DFT results

Q: What does LAK ΔSCF on r2SCAN geometries give for the O atom (of those within 4 Å) whose 1s level changes most at an O vacancy holding one H (charge +1) in low-density non-crystalline InGaZnO4 (mass density 4.75 g/cm³) (remark: not checked against measurements; a learned potential made the glass; some sites include a lasting rearrangement of the glass)?
A: The scatter (1σ) of the core-level O 1s binding-energy shift (over 23 sites) is 0.36 eV.

Q: What does r2SCAN+rVV10 give for the reaction C6H13S* → C6H12 + S* + H* at a full inhibitor layer of hexanethiol (bound by HexSH + OH* → C6H13S* + H2O; 4.2 per nm²) on amorphous HfO2 surface with an OH density of 6.7 nm⁻² (surface cell area 1.19 nm²) (remark: one patch of a glass that a learned potential made)?
A: The length of the new H-O bond in the product is 1.00 Å.

Task: estimate the HSE06 ΔSCF on r2SCAN+rVV10 geometries result for an F atom (bonded to Si of the surface; F-surface Si 1.65 Å) of reacted XeF2 (split into Xe (with no bond to the surface) and 2 × F (on Si)) on amorphous Si3N4 with 4.3 NH2 and 4.3 NH per nm² (coverage 0.86 per nm²) (remark: not checked against measurements; one small patch, and a learned potential made the glass; the surface is metastable, as it has a lower form; other products may be lower).
Answer: core-level F 1s binding-energy shift (relative to F bonded to Xe in gaseous XeF2) -2.18 eV

Q: What does HSE06 ΔSCF on r2SCAN geometries give for an O atom (of a hydroxyl; neighbours Zn at 1.94 Å (which has 4 O), Zn at 2.14 Å (5 O), Zn at 2.16 Å (4 O); H at 0.967 Å; 0.97 Å from the defect) at interstitial H (charge +1; as a hydroxyl; nearest metals Zn at 2.5 Å, Zn at 2.6 Å, Zn at 2.6 Å, Zn at 2.9 Å and Zn at 3.0 Å) in non-crystalline In–Ga–Zn oxide with [In]:[Ga]:[Zn] = 1:1:2 (remark: a learned potential made the glass; includes a lasting rearrangement of the glass; without the cell's charged background, about 0.2 eV higher per unit of positive charge)?
A: The core-level O 1s binding-energy shift (relative to its element's mean in the defect-free film) is 2.08 eV.

Q: What does r2SCAN with HSE06 band edges + a polaron self-interaction correction give for Pb on Ta's site in B-Ta2O5 in C2/c (remark: a charge may not be stable; this method missed its lab check on levels)?
A: The zero phonon line (electron capture at charge 0) is 3.78 eV, the relaxation energy (electron capture at charge 0) is 1.26 eV, the mean phonon energy (electron capture at charge 0) is 51 meV, the lower bound on the Huang Rhys factor (electron capture at charge 0) is 24.9, the classical barrier to nonradiative capture (electron capture at charge 0) is 1.26 eV and the emission width at 300 K (electron capture at charge 0) is 0.69 eV.

Task: estimate the detailed balance with unit sticking on rev-vdW-DF2 result for bromine adatom on the silicon-terminated Mo5Si3(110) surface (remark: this method missed its lab check on binding energies).
Answer: log10 of the desorption rate constant in s⁻¹ (200 °C) -22.4, log10 of the desorption rate constant in s⁻¹ (300 °C) -16.0 and log10 of the desorption rate constant in s⁻¹ (400 °C) -11.5

Q: What does r2SCAN+rVV10 give for the reaction Hf(MeCp)2Me2 → Hf(MeCp)Me2* + MeCp* (Hf(MeCp)2Me2 = dimethylbis(methylcyclopentadienyl)hafnium) on bare W(110) surface (surface cell area 1.13 nm²) (remark: not checked against measurements; other bonds change too)?
A: The reaction energy (from the separated reactants to the adsorbed products) is -2.47 eV.

Task: estimate the r²SCAN result for antipolar orthorhombic (Pbca) Hf0.5Zr0.5O2 with Ga on 6.25% of the cation sites and compensating vacancies on 1.56% of the O sites (clamped to the polar phase's (001) plane at +2% biaxial strain, in its own lowest orientation, one quasi-random Hf15Zr15Ga2O63 cell) (remark: not checked against measurements).
Answer: shortest edge of the pseudocubic cell 4.938 Å, middle edge of the pseudocubic cell 5.139 Å and longest edge of the pseudocubic cell 5.369 Å

Task: estimate the LC-ωPBE-D3(BJ)/SMD//B3LYP-D4 result for Ga–Sb oxidation by Br2(aq) in GaSb modeled as the GaCl2(H2O)-SbH2 cluster (multistep oxidation in 1 M etchant with 3 extra explicit solvent waters) (remark: this method missed its lab check; no saddle was found, so a constrained structure stands in for it; includes the metal's uptake of water; the metal may hold too few waters).
Answer: Gibbs energy of the second transition state relative to the separated reactants (Sb-Br forms, 25 °C) -170.4 kJ/mol

Task: estimate the ωB97M-V//ωB97X-D3(BJ) result for the gas-phase dissociative ionization e⁻ + GeMeBr2 → GeBr2 + CH3⁺ + 2 e⁻ (remark: not checked against measurements).
Answer: thermochemical threshold energy at 0 K 11.02 eV

Q: What does LDA give for polar orthorhombic ZrO2 (space group 29) with a cation-site Ce fraction of 6.25% ((111) film, -3% biaxial strain, one Zr30Ce2O64 SQS) (remark: not checked against measurements)?
A: The mean static permittivity (at fixed strain) is 26.1, the static permittivity normal to the film (at fixed strain) is 26.9, the mean optical permittivity is 5.66, the static permittivity along the long axis a (at fixed strain) is 21.1, the static permittivity along b (at fixed strain) is 26.1 and the static permittivity along the polar axis c (at fixed strain) is 31.2.

Task: estimate the r²SCAN result for a defect pair of interstitial hydrogen and interstitial hydrogen in cuprite cuprous oxide (charge 0, C1 symmetry, atom: the defect's H nearest to O, with 1 O as neighbours) (remark: the structure may be metastable in r2SCAN; the defect has a further local mode, which wasn't calculated).
Answer: on-site force constant (stiffest axis, with all other atoms held) 39.7 eV/Å², on-site force constant (middle axis, with all other atoms held) 3.06 eV/Å², on-site force constant (softest axis, with all other atoms held) 1.04 eV/Å² and harmonic zero-point energy with H less that with D 83 meV

Q: What does r2SCAN+rVV10 give for carbon in #194 (graphite-type, tensile axis ∥ [0001], all other σij = 0) (remark: this method missed its lab check)?
A: The ideal tensile strength (first peak of the true stress) is 2.33 GPa and the ratio of the ideal strength to the Young's modulus is 0.056.

Task: estimate the r2SCAN+rVV10 result for a top Zn atom (originally bonded to 4 F and 1 O) carrying 2 OCH3 (the surface has 2 F fewer) on surface-fluorinated wurtzite ZnO(10-10), θ(F) = 11.9 nm⁻² (1.34 nm² supercell) (remark: the surface is metastable, as it has a lower form).
Answer: Bader charge of the Zn atom 1.39 e, total Bader charge of the ligands -1.26 e, outward displacement of the Zn atom -0.04 Å, length of the Zn atom's shortest bond to the surface 1.99 Å and number of the Zn atom's remaining bonds to the surface 3

Q: What does a collision-limit estimate on PBE0-D3(BJ) give for the gas-phase reaction WCl(OH)5 → W(OH)5 + Cl (remark: not checked against measurements)?
A: The log10 of an upper bound on the high-pressure rate constant in s⁻¹ (200 °C) is -13.9, the log10 of an upper bound on the high-pressure rate constant in s⁻¹ (300 °C) is -8.6 and the log10 of an upper bound on the high-pressure rate constant in s⁻¹ (400 °C) is -4.8.

Task: estimate the r2SCAN ΔSCF result for the metal atom (of those within 4 Å) whose 1s level changes most at interstitial H (charge +1) in amorphous In-Zn oxide (In:Zn = 2:1) (remark: not checked against measurements; a learned potential made the glass; some sites include a lasting rearrangement of the glass).
Answer: scatter (1σ) of the core-level In 3d binding-energy shift (over 4 sites where that is In) 0.17 eV and scatter (1σ) of the core-level Zn 2p binding-energy shift (over 4 sites where that is Zn) 0.21 eV

Q: What does CCSD(T)//ωB97X-D3(BJ) give for the gas-phase ion-pair formation e⁻ + W(OMe) → W⁺ + OCH3⁻ + e⁻ (remark: not checked against measurements; a ground state's spin is unsure)?
A: The thermochemical threshold energy at 0 K is 10.14 eV.

Task: estimate the r2SCAN+rVV10 result for HNMe2 adsorbed on a free monolayer of WS2 (0.72 intact molecules per nm²).
Answer: deformation energy of the surface 0.00 eV, deformation energy of the adsorbate 0.00 eV, interaction energy of the deformed adsorbate and surface -0.38 eV and nonlocal dispersion term of the adsorption energy -0.24 eV

Q: What does transition-state theory on rev-vdW-DF2//r2SCAN+rVV10 give for the etch step (*Si)2SiCl2 + HCl(g) → (*Si)SiCl3 + *SiH (HCl breaking the Si-Si back bond; once the site has reacted with 1 HCl) on Si(111) capped by a monolayer of Cl, one on each topmost Si (1.15 nm² supercell) (remark: r2SCAN+rVV10 missed its lab check on barriers; includes the strain of a crowded layer)?
A: The log10 of the rate of crossing the barrier in s⁻¹ (from the gas at 1 Torr, per free site, 25 °C) is -36.7, the log10 of the rate of crossing the barrier in s⁻¹ (from the gas at 1 Torr, per free site, 250 °C) is -19.7, the log10 of the rate of crossing the barrier in s⁻¹ (from the gas at 1 Torr, per free site, 600 °C) is -10.5 and the log10 of the rate constant of crossing the barrier in s⁻¹ (from the adsorbed state, 25 °C) is -30.3.

Task: estimate the HISS result for an O vacancy near the interface of amorphous Hf0.5Zr0.5O2 on amorphous SiO2 (0.3 Å into the amorphous Hf0.5Zr0.5O2 from interface 1, at a site bonded to 1 Si + 1 Zr) (remark: one site in one model; a metastable level in HSE06; a lower structure may be missing; the same calculation in HSE06 missed its lab check).
Answer: transition level above valence band of amorphous Hf0.5Zr0.5O2 (+2/+1) 4.61 eV

Q: What does RPBE//r2SCAN+rVV10 give for the reaction O-SiMe2(NMe2)* + NH2 → O-SiMe(NMe2)(CH2)* + NH3 (hydrogen abstraction by a radical; following O-H* + SiMe2(NMe2)2 → O-SiMe2(NMe2)* + HNMe2; the grafted Si is bonded to one O of the surface) on α-cristobalite SiO2(101) with 4.9 single silanols per nm² (1.63 nm² cell) (remark: not checked against measurements; depends on whether the radical takes a hydrogen bond)?
A: The activation barrier (from the adsorbed state) is 0.29 eV, the transition-state energy (relative to the separated reactants) is 0.26 eV and the reverse barrier (from the adsorbed products) is 0.56 eV.

Task: estimate the HSE06 on r2SCAN+rVV10 geometries result for antipolar orthorhombic (Pbca) ZrO2 with La on 12.5% of the cation sites and compensating vacancies on 3.12% of the O sites, with the dopants filling adjacent cation planes in turn, normal to the polar phase's c axis (Zr28La4O62 cell at its equilibrium lattice parameters) (remark: not checked against measurements; the antipolar phase is strongly distorted).
Answer: calculated band gap (counting any defect levels) 5.21 eV

Task: estimate the ωB97M(2)//PBE0-D3(BJ) result for the gas-phase reaction Al(CH3CH(CH2)CH3)2Br → AlH(CH3CH(CH2)CH3)Br + CH3C(CH2)CH3 (remark: the same calculation in ωB97M-V missed its lab check).
Answer: reaction enthalpy at 298 K 111.1 kJ/mol

Q: What does RPBE//rev-vdW-DF2 give for the reaction SiIOH* → SiOH* + I* on Si-terminated tetragonal WSi2(112)?
A: The activation barrier from the adsorbed reactant is 0.12 eV.

Q: What does optB88-vdW//r2SCAN+rVV10 give for the reaction [C8H17S]* + MoO2Cl2 → Cl* + [C8H17S]MoO2Cl at a full inhibitor layer of 1-octanethiol (bound by OctSH + OH* → C8H17S* + H2O; 4.5 per nm²), less one molecule per cell, on amorphous Al2O3 surface with an OH density of 7.2 nm⁻² (surface cell area 1.11 nm²) (remark: not checked against measurements; from a constrained structure, not a true saddle; one patch of a glass that a learned potential made; the slab has a lower form; the true top may be higher)?
A: The transition-state energy (relative to the separated reactants) is -0.40 eV and the activation barrier (from the adsorbed state) is 0.41 eV.

Task: estimate the r2SCAN-D4/SMD//B3LYP-D4 with no outer waters and a literature proton hydration energy result for the aqueous half-reaction [NiCl3(H2O)3] + e⁻ ⇌ [NiCl3(H2O)3]⁻ (remark: the same calculation in ωB97M-V/SMD missed its lab check; the method's mean absolute error on like measurements is 0.26 V; spin-contaminated).
Answer: standard reduction potential vs SHE 1.40 V

Q: What does B2GP-PLYP-D3(BJ)//ωB97X-D3(BJ) give for dissociative electron ionisation of an isolated AsI2 molecule into AsI⁺, atomic iodine and 2 outgoing electrons (remark: not checked against measurements)?
A: The thermochemical threshold energy at 0 K is 10.34 eV.

Q: What does PBE0-D3(BJ)//ωB97X-D3(BJ) give for the gas-phase ion-pair formation e⁻ + MoF5Cl → MoF4Cl⁺ + F⁻ + e⁻ (remark: not checked against measurements)?
A: The thermochemical threshold energy at 0 K is 9.84 eV.

Task: estimate the rev-vdW-DF2 result for the reaction cyclo[C(C(C)2)CHCHC(CH2)CHCH]* → cyclo[C(CC)CHCHC(CH2)CHCH]* + C* on Ru(0001) (remark: this method missed its lab check).
Answer: activation barrier from the adsorbed reactant 1.06 eV

Q: What does scalar-relativistic Hartree-Fock give for an isolated pair of neutral B and Ne atoms (lowest electronic state found, relative to the separate atoms) (remark: not checked against measurements)?
A: The interaction energy (2 Å apart) is 0.651 eV, the interaction energy (2.2 Å apart) is 0.364 eV, the interaction energy (2.4 Å apart) is 0.198 eV and the interaction energy (2.6 Å apart) is 0.105 eV.

Task: estimate the DLPNO-CCSD(T)/CBS//B3LYP-D4 plus ωB97M-V/SMD solvation with no outer waters result for the aqueous complexation equilibrium Cu(H2O)4⁺ + C2H3N3 = Cu(C2H3N3)(H2O)2⁺ + 2 H2O (ligand, in any protonation state: 1,2,4-triazole) (remark: the same calculation in ωB97M-V/SMD missed its lab check; the method's mean absolute error on like measurements is 9.5 log units).
Answer: log10 of the binding constant at 25 °C 7.9

Q: What does HSE give for an interstitial N2 molecule in amorphous In-Zn oxide (In:Zn = 5:1) (at a site beside a void where it rests at charge 0 as an N2 molecule, with N bonded to no metal, and N bonded to no metal, Fermi level at the conduction band minimum, against N2 gas) (remark: a learned potential made the glass; not checked against measurements; without dispersion; one site in one model)?
A: The formation energy (charge 0) is 0.77 eV.